## BaPb2F6 [I4/mmm]
HSEsol results
computed VBM–CBM gap: 5.3 eV

## monoclinic KNiSn2O6 [C2/m, monoclinic]
r²SCAN results
remark: the magnetic order is undecided
magnetic moment per atom: 0.1 Bohr magnetons per atom

## tetragonal Sr2AlNbN4 [P4mm, tetragonal]
r²SCAN results
average volume per atom: 15 Å^3/atom

## orthorhombic B2Se2S [Cmcm, orthorhombic]
HSE06 results
computed VBM–CBM gap: 0.9 eV